crystal & space group & functional & remark & result \\
\hline
S1 Se1 Tl1 Y1 & P-6m2 & HSE & - & lowest optical phonon at the zone centre (negative if imaginary) 31.63 cm⁻¹ \\
Pb4 Se4 Sn1 Te1 & R3m & rVV10 & doubtful & mean electron mass 0.12 electron masses \\